Computed values

Ca7Sb3O2 (I4/mmm); DFT (r2SCAN); V/N: 24.2 Å3/atom
Nb2W4Si5 (Ibam); DFT (r2SCAN); V/N: 14.6 Å3/atom
Fr2KTbI6 (Fm-3m, cubic); hybrid DFT (HSE06) (remark: 4f levels left out); theoretical energy gap: 4.34 eV
Ba2Sr6IrPd (Fm-3m, cubic); DFT (r2SCAN); magnetic moment: 0.16 μB per atom
LaNi3In6 (Pmmn, orthorhombic); DFT (r2SCAN); 5d-projected electron count per La site in the occupied bands: 2.3; occupied La 5d band center relative to the Fermi level: -2.31 eV; 4f-projected electron count per La site in the occupied bands: 0.2; occupied La 4f band center relative to the Fermi level: -1.35 eV; 3d-projected electron count per Ni site in the occupied bands: 8.9; occupied Ni 3d band center relative to the Fermi level: -1.69 eV
Sr5SnSe6 (C2/m, monoclinic); r²SCAN+rVV10; convex hull distance ΔE_hull: 24 meV per atom; cohesive energy (E_coh): 4.50 eV atom⁻¹; ρ: 4.76 g/cc; DFT+SOC formation energy: -2.042 eV atom⁻¹
ZrIrSn (P-62c); DFT (r2SCAN); bulk modulus: 169 GPa
C8H18MnN16O6 (P-1, triclinic); r²SCAN+rVV10; ΔE to next VB (same spin): 0.15 eV; splitting between the highest spin-up and highest spin-down valence states: 1.39 eV
IrPtGa2 (P4/mmm, tetragonal); DFT (r2SCAN); hyperbolic bandwidth: 0.00 eV; interband ε2 averaged over 800–2500 nm: 17
ScP5 (P21/m, monoclinic); DFT (r2SCAN); hole eff. mass (5° from bc-plane normal): 0.69 m0; hole mass along the b-axis: 0.76 m0; hole effective mass at 5° from the c axis: 1.0 m0
YMg11In (C2/m, monoclinic); DFT (r2SCAN); C46: -1.2 GPa
Nb2V3Cr (R-3m); DFT (r2SCAN); bulk modulus: 208 GPa
La2Ag4Al5 (Fmmm, orthorhombic); DFT (r2SCAN); intraband plasma frequency: 3.16 eV; root-mean-square Fermi velocity: 4.79 ×10⁵ m/s; resistivity–mean free path product (ρλ): 25.8 ×10⁻¹⁶ Ω m²; smallest principal plasma frequency: 2.60 eV; ωp,max: 3.43 eV; figure of merit ρλ along the optimal transport axis: 21.3 ×10⁻¹⁶ Ω m²
Ca2Pd3Si5 (Ibam, orthorhombic); DFT (r2SCAN); average net Bader charge per Ca atom: 1.40 e; average net Bader charge per Pd atom: -1.05 e; average net Bader charge per Si atom: 0.07 e
CuZnS2 (R3m, rhombohedral); DFT (r2SCAN); wavelength at the reflectance minimum: 540 nm; reflectivity at the dip wavelength: 3 %
Tl3Np3ZrS8 (R-3m, rhombohedral); r²SCAN+rVV10; Tl-site Vzz: -7.38 ×10²¹ V/m²; Tl-site field-gradient asymmetry parameter: 0.18; Zr-site Vzz: 0.43 ×10²¹ V/m²; Zr-site field-gradient asymmetry parameter: 0.00; magnitude of CQ(Zr): 1.81 MHz; frequency of the uppermost Zr NQR line: 0.544 MHz